DFT (r2SCAN) gives a Zn atom occupying an In lattice site (ZnIn) (site 2 of 2) in In2YCsCl6 (space group R3) (1 of 6 replaced) (remark: doubtful: it includes the strain energy of another functional's geometry) an energy of substitution of 1.28 eV.

DFT (PBEsol) predicts that a Br atom occupying a Se lattice site (BrSe) (next to 2 Cd and 2 Zn) in ordered Cd0.25Zn0.75Se (space group Amm2) (1 of 16 replaced) has an energy of substitution of 0.92 eV.

SevenNet-0 (machine-learned potential) predicts that a Cu atom occupying a Ni lattice site (CuNi) (14-fold site) in Al4Ni5Sc (space group P4/mmm) (1 of 20 replaced) has an energy of substitution of 0.84 eV.

DFT (PBEsol) gives an In atom occupying a Sn lattice site (InSn) in SnLa4Se3 (space group I4/mmm) (1 of 4 replaced) an energy of substitution of 0.87 eV.